DFT results

Q: What does r2SCAN+rVV10 give for a cluster of 4 Co atoms on the clean (100) surface of distorted cubic TaN (lowest-energy isomer identified, without surface reaction) (remark: this method missed its lab check; the slab's magnetism may be an artefact; a soft, vacancy-free slab, unlike the real crystal; the flat form isn't level)?
A: The cluster binding energy per atom vs. separated adatoms on the surface (positive = bound) is 0.66 eV, the adatom detachment energy (one atom, final state an isolated adatom) is 0.78 eV, the binding energy per atom relative to free atoms (positive = bound) is 3.54 eV and the binding energy relative to separate adsorbed clusters of 2 and 2 atoms (positive if bound) is 0.73 eV.

Q: What does DD-PBE0 on HSE06 geometries give for N on As's site next to a vacancy of Ga in zinc-blende GaAs (space group F-43m) (charge -1, spin 1, about Cs symmetry, nucleus: Ga with 4 As at 2.44 to 2.47 Å, 2.44 Å from the atom with the most spin, mean of 2 alike) (remark: the isotropic part lacks core polarization)?
A: The isotropic hf interaction constant a of ⁶⁹Ga is -17.5 MHz and the ⁶⁹Ga anisotropic hyperfine parameter b (A∥ = a + 2b) is 1.89 MHz.

Task: estimate the hybrid DFT (HSE06) result for a La_Hf center in hafnium(IV) oxide (space group Pca21, orthorhombic).
Answer: nearest-neighbor La-O distance (charge state +1) 2.21 Å, La dopant offset from the lattice site at q = +1 0.25 Å, nearest-neighbor La-O distance (charge state 0) 2.29 Å, La dopant offset from the lattice site at q = 0 0.16 Å, nearest-neighbor La-O distance (charge state -1) 2.21 Å and La dopant offset from the lattice site at q = -1 0.13 Å

Task: estimate the PBE0-D3(BJ)/SMD//B3LYP-D4 result for the aqueous oxidation of the Si-Si bond of SiH2(OH)-Si(GeH3)3 (a cluster model of SiGe) by peracetic acid (3 additional explicit water molecules, 1 M etchant, stepwise oxidation, alternative to the lowest pathway found) (remark: this method missed its lab check).
Answer: ΔG‡ at 25 °C (maximum rise in G from the reactants or any prior minimum) 72.2 kJ/mol

Task: estimate the harmonic transition-state theory on optB88-vdW//rev-vdW-DF2 result for the reaction Mo(C6H6)2* → Mo(cyclo[CCHCHCHCHCH])(C6H6)* + H* on Mo(110) precovered with 4.6 NH per nm² (lateral cell area: 1.75 nm²) (remark: the same calculation in rev-vdW-DF2 missed its lab check on clean surfaces' barriers; may be too fast, as any rise to the separated fragments isn't counted).
Answer: log10(kf/s⁻¹) at 200 °C 4.8, log10(kf/s⁻¹) at 300 °C 6.3 and log10(kf/s⁻¹) at 400 °C 7.3

Task: estimate the DFT (PBEsol) result for polar orthorhombic (Pca21) HfO2 with Se on 6.25% of the anion sites (Hf32O60Se4 simulation cell under stress-free conditions, homogeneous 180° switching through the Pbcm structure with oxygen crossing the metal-atom planes) (remark: not checked against measurements).
Answer: ferroelectric switching energy barrier 76.1 meV per formula unit, energy of the polarization-reversed state with respect to the starting state, for a fixed dopant arrangement -0.1 meV per formula unit and spontaneous polarization Ps (half the switched charge along c) 50.2 μC cm⁻²

Q: What does r2SCAN+rVV10 give for wurtzite GaN with 12.5% Mg and 12.5% Si on the cation sublattice (σ = 0, single SQS configuration, Ga36Mg6Si6N48) (remark: not checked against measurements)?
A: The ε⊥^S (static, E ⊥ c) is 9.58 and the static dielectric tensor component ε33 at fixed strain is 10.54.

Task: estimate the HSE06//r2SCAN+rVV10 result for (0001)-oriented α-phase Al2O3 (initially adsorbate-free) with 2 F substituted per O removed, at 0.7 O removed per nm² (A = 1.37 nm² per surface cell).
Answer: vacuum potential energy step change from the unmodified surface, relative to the deep-slab potential 0.57 eV

Task: estimate the rev-vdW-DF2 result for adsorbed H atoms on the Si-terminated PtSi(011) facet (b < a < c setting) (lateral cell area: 1.58 nm²) (remark: not checked against measurements).
Answer: average formation energy per adsorbate at a coverage of 0.6 nm⁻², relative to gas-phase H2 -0.64 eV, average formation energy per adsorbate at a coverage of 2.5 nm⁻², relative to gas-phase H2 -0.65 eV, average formation energy per adsorbate at a coverage of 5.1 nm⁻², relative to gas-phase H2 -0.64 eV, average formation energy per adsorbate at a coverage of 7.6 nm⁻², relative to gas-phase H2 -0.41 eV, average formation energy per adsorbate at a coverage of 10.1 nm⁻², relative to gas-phase H2 -0.30 eV and average formation energy per adsorbate at a coverage of 12.7 nm⁻², relative to gas-phase H2 -0.16 eV

Task: estimate the LAK on r2SCAN geometries result for an O atom (neighbours Ga at 1.92 Å (which has 6 O), Zn at 1.95 Å (4 O), In at 2.04 Å (6 O); 3.36 Å from the defect) at an O vacancy holding two H (charge 0; as two H on metals; the missing O was bonded to 3 In and 1 Zn; nearest metals In at 2.1 Å, In at 2.1 Å, In at 2.1 Å, In at 3.3 Å and In at 3.8 Å) in amorphous In-Ga-Zn oxide (In:Ga:Zn = 4:1:1) (remark: such values missed their lab check; a learned potential made the glass; includes a lasting rearrangement of the glass; the sign means little, as η is near 1).
Answer: ¹⁷O quadrupolar coupling constant C_Q 4.00 MHz and electric field gradient asymmetry parameter 0.95

Task: estimate the HSE06-D3(BJ)//r2SCAN+rVV10 result for the etch step (*O)3Si(OSi(CH3)3) + HF(g) → (*O)3SiF + Si(CH3)3(OH)(g) (HF replacing OSi(CH3)3) on trimethylsilylated amorphous SiO2 (2.1 OSi(CH3)3 nm⁻², 2.1 OH nm⁻²) (initial d(Si-O) = 1.59, 1.61, 1.65, 1.65 Å at the reacting Si, 1.59 Å bond broken, cell area 1.45 nm²) (remark: r2SCAN+rVV10 missed its lab check on barriers; one patch of a glass that a learned potential made; one site of one small amorphous model).
Answer: energy barrier from the adsorbed reactants to the transition state 1.16 eV, transition-state energy relative to the separated reactants 0.76 eV and backward barrier from the surface-bound products 1.12 eV

Task: estimate the scalar-relativistic r2SCAN result for an isolated pair of neutral W and Au atoms (lowest electronic state found, head-on collision, by centre-of-mass energy) (remark: not checked against measurements; lacks spin-orbit coupling, which matters here).
Answer: r_min(E = 1 eV) 1.957 Å, r_min(E = 3 eV) 1.878 Å, r_min(E = 10 eV) 1.713 Å, r_min(E = 30 eV) 1.503 Å, r_min(E = 100 eV) 1.241 Å and r_min(E = 300 eV) 1.008 Å

Task: estimate the HSE06 (partly with r2SCAN force constants) + T-matrix and Boltzmann transport result for Se on N's site in wurtzite AlN (space group P63mc) (charge +1, no free-carrier scattering, 1e20 defects/cm³, averaged over directions) (remark: the same calculation in r2SCAN missed its lab check on dopants that give free carriers; the defect's scattering is probably a little low).
Answer: lattice thermal conductivity (T = 300 K, boundary mean free path Λb = 20 nm) 27.1 W/m·K, lattice thermal conductivity (T = 300 K, boundary mean free path Λb = 100 nm) 52.8 W/m·K and lattice thermal conductivity (T = 300 K, boundary mean free path Λb = 1000 nm) 81.7 W/m·K

Q: What does RPBE//rev-vdW-DF2 give for the reaction OBO* → BO* + O* on Ir(211) (remark: the barrier may be too low, as DFT didn't follow the whole path)?
A: The forward activation barrier from the adsorbed reactant is 1.33 eV.

Task: estimate the LAK with a full core hole on r2SCAN geometries result for an O atom (neighbours Zn at 1.93 Å (which has 4 O), In at 2.06 Å (6 O), In at 2.12 Å (5 O)) in amorphous form of InGaZnO4 (defect-free, melt-quenched sample 2, broadened by 1 eV, energy scale aligned to the experimental peak of ZnO) (remark: such values missed their lab check; a learned potential made the glass).
Answer: photon energy at which the O K-edge absorption cross section first reaches 0.25 Mb 531.23 eV, O K-edge XAS centroid (528–548 eV) 538.26 eV, O K-edge XANES peak energy (peak 1 of 4) 534.1 eV, O K-edge XAS peak position (peak 2 of 4) 537.6 eV, O K-edge absorption peak energy (3rd of 4 peaks) 542.7 eV and O K-edge XAS peak position (4th of 4 peaks) 546.6 eV

Task: estimate the r2SCAN ΔSCF result for an In atom (with a share of the trapped electrons; neighbours O at 2.15, 2.19 and 2.35 Å; H at 2.09 Å; nearest metal In at 2.75 Å; 1.44 Å from the defect) at an O vacancy holding one H (charge -1; as H on metal; the missing O was bonded to 3 In; nearest metals In at 1.4 Å, In at 2.1 Å, In at 2.3 Å, Zn at 2.9 Å and Zn at 3.3 Å) in amorphous In-Ga-Zn-O (In:Ga:Zn = 4:2:3) (remark: not checked against measurements; a learned potential made the glass; it may ionize in a larger cell; metals trap two of the electrons, and in HSE06 such forms are almost never as stable as charge +1; without the cell's charged background, about 0.2 eV higher per unit of positive charge).
Answer: ΔEB(In 3d) with respect to the pristine-film In average -0.20 eV

Task: estimate the r2SCAN+rVV10 result for ZrO2 (polar orthorhombic Pca2₁) doped with Mg on 3.12% of the cation sublattice and charge-balanced by vacancies on 1.56% of O sites ((001) film, -1% biaxial strain, one Zr31MgO63 SQS, lowest-barrier unconstrained switching path found, 32 f.u.).
Answer: V/N_cation at the transition state 33.43 Å3 and calculated band gap (at the transition state) 4.03 eV

Q: What does r2SCAN+rVV10 give for 2H-MoS2:Nb (P63/mmc, [Nb] = 7.7×10²⁰ cm⁻³, 4.17% of Mo sites) (bulk layered material, neutral dopants in a periodic supercell, r2SCAN+rVV10 lattice constants of the pristine host) (remark: not checked against measurements)?
A: The average linear lattice expansion if the cell were free to relax is -0.057 %, the stress-free strain along c is -0.845 %, the basal-plane strain upon cell relaxation is 0.338 %, the dopant lattice expansion coefficient β = (Δa/a)/N is -0.74 Å3 and the calculated energy gap change attributable purely to doping-induced lattice strain is -0.051 eV.

Task: estimate the B2GP-PLYP-D3(BJ)//ωB97X-D3(BJ) result for the gas-phase dissociative ionization e⁻ + Fe(CO)4(SMe2) → Fe(CO)4⁺ + Me2S + 2 e⁻ (remark: not checked against measurements; the double hybrid and the other functionals disagree; a ground state's spin is unsure).
Answer: thermochemical threshold Eth(0 K) 10.39 eV

Task: estimate the CCSD(T)//ωB97X-D3(BJ) result for the gas-phase electron–ZnCl2(OH2) collision process yielding the ZnCl(OH2)⁺ fragment ion, a neutral Cl atom and 2 free electrons (remark: not checked against measurements).
Answer: thermochemical threshold Eth(0 K) 11.30 eV

Q: What does ωB97X-D3(BJ) give for gaseous MeCH=NH (name: ethanimine)?
A: The shortest C–H bond distance is 1.090 Å, the longest C–H bond length is 1.099 Å, the d(C–C) is 1.497 Å, the bond length between C and N is 1.266 Å and the bond length between N and H is 1.020 Å.

Task: estimate the r2SCAN+rVV10 result for a pseudomorphically strained W thin film on an adsorbate-free MgO(100) substrate (2 atomic layers).
Answer: work function (WF) 4.53 eV, shortest distance between the first layer and substrate O atoms 2.34 Å, atoms-in-molecules (AIM) charge per atom of the first layer -0.04 e, abs(ms) per atom in the topmost layer, Hirshfeld partitioning 0.00 μB and surface-layer d-band centre with respect to the Fermi level -0.04 eV

Task: estimate the r2SCAN ΔSCF on r2SCAN+rVV10 geometries result for a Mo atom (bonded to 6 F, and to Ti of the surface) of intact adsorbed MoF6 on (111) face of TiN with a full O adlayer, one-third H-capped, occupying the positions of the missing next N layer (adsorption density 1.08 nm⁻²) (remark: not checked against measurements; an idealized termination; may be in another magnetic state; a bond of the surface opens; less sure for a transition metal in a compound).
Answer: ΔEB(Mo 3d5/2) relative to Mo bound to 6 F in MoF6(g), with the adsorbate-free work function φ added to the Fermi-referenced EB -10.91 eV, initial-state contribution to ΔCEBE(Mo 3d5/2) w.r.t. Mo bonded to 6 F in an isolated MoF6 molecule, with the work function φ of the adsorbate-free slab added -5.17 eV and relaxation contribution to the Mo 3d5/2 chemical shift relative to Mo bonded to 6 F in the free MoF6 molecule, after addition of the adsorbate-free substrate's work function -5.74 eV

Q: What does hybrid DFT (HSE06) give for Bi substituting for S in free-standing monolayer 2H-MoS2?
A: The upper limit of the stable charge-state range is 1 e and the stable charge state, min. is -1 e.

Task: estimate the scalar-relativistic LDA result for an isolated Pt⁰–Hg⁰ atom pair (lowest state found, referenced to the free atoms) (remark: not checked against measurements).
Answer: potential energy of interaction with the atoms 1 Å apart 357.4 eV and potential energy of interaction with the atoms 1.1 Å apart 228.2 eV

Task: estimate the ωB97M-V//ωB97X-D3(BJ) result for the gas-phase dissociation Zn(NEt2)2⁺ → Zn(NEt2) + NEt2⁺ (rearranged) (remark: not checked against measurements).
Answer: dissociation energy at 0 K 1.11 eV

Q: What does r2SCAN+rVV10 give for polar orthorhombic (Pca21) Hf0.5Zr0.5O2 with Sm on 6.25% of the cation sites and compensating vacancies on 1.56% of the O sites (stress-free, one quasi-random Hf15Zr15Sm2O63 cell, uniform polarization reversal with the polar and spacer layers swapping roles) (remark: not checked against measurements)?
A: The ferroelectric switching energy barrier is 49.3 meV per formula unit, the energy of the polarization-reversed state with respect to the starting state, for a fixed dopant arrangement is 21.1 meV per formula unit and the spontaneous polarization Ps (half the switched charge along c) is 48.0 μC cm⁻².

Q: What does PBEsol + Kubo-Greenwood give for random substitution of aluminum by iridium in AlIr (space group Pm-3m, cubic) (12% of Al sites, equivalent to 6.1 per 100 total lattice sites, no thermal vibrations, isotropic average) (remark: not checked against measurements; spin-orbit coupling, which is left out, would probably raise it; a cell changed shape, which a film might not allow)?
A: The electrical resistivity in the T → 0 limit is 199 micro-ohm cm and the specific residual resistivity of the defects ρ0/c is 32 μΩ cm per % of sites.

Q: What does DFT (r2SCAN) give for an O atom (bonded to 1 In and 2 Ga; 2.81 Å from the defect) at interstitial H (charge -1; as H on metal; nearest metals Zn at 1.6 Å, Zn at 1.7 Å, Zn at 2.9 Å, Ga at 3.2 Å and In at 3.5 Å) in amorphous In-Ga-Zn-O (In:Ga:Zn = 1:1:4) (remark: not checked against measurements; a learned potential made the glass; usually not the lowest form at this charge; includes a lasting rearrangement of the glass; without the cell's charged background, about 0.2 eV higher per unit of positive charge; with the core hole its sign may differ)?
A: The initial-state O 1s core-level binding energy shift relative to the O average in the defect-free film is -0.01 eV and the initial-state O 1s core-level binding energy shift relative to the same atom in the defect-free structure is 0.10 eV.

Q: What does transition-state theory on rev-vdW-DF2//r2SCAN+rVV10 give for the etch step HF(g) → F (on 3 Rh) + H (on 3 Rh) (HF breaking its H-F bond) on Rh (111) surface, no adsorbates (A = 0.99 nm² per surface cell) (remark: not checked against measurements; its electronic state is in doubt; r2SCAN+rVV10's magnetism here may be an artefact)?
A: The log10 of the gas-surface reaction rate per open site in s⁻¹ at 1 Torr and 25 °C, gas phase as the initial state is -1.0, the log10 of the gas-surface reaction rate per open site in s⁻¹ at 1 Torr and 250 °C, gas phase as the initial state is 0.9, the log10 of the gas-surface reaction rate per open site in s⁻¹ at 1 Torr and 600 °C, gas phase as the initial state is 2.1, the log10 of the rate constant (s⁻¹) from the adsorbed state at 25 °C is 4.7 and the log10 of the rate constant (s⁻¹) from the adsorbed state at 250 °C is 7.5.

Task: estimate the CCSD(T)//PBE0-D3(BJ) result for the gas-phase reaction AlMe2(NEt2) → AlMe(NEt2) + Me (remark: not checked against measurements).
Answer: reaction enthalpy for bond cleavage at 298 K 347.6 kJ/mol

Task: estimate the r2SCAN+rVV10//rev-vdW-DF2 result for the reaction CH3CH(CH)NCHCNC(CH2)CH2* + O* → CH3CH(C)NCHCNC(CH2)CH2* + OH* on Ni(111) (remark: not checked against measurements; its magnetic state may differ from rev-vdW-DF2's).
Answer: reaction energy E_rxn, non-interacting separate adsorbates 0.07 eV